Calculations on CaCoAl4As2 in R-3m with r²SCAN yield a mean atomic volume of 19 Å³/atom.

Calculations on Pt3GeO8 in P2/m with HSE yield a mean atomic volume of 10 Å³/atom.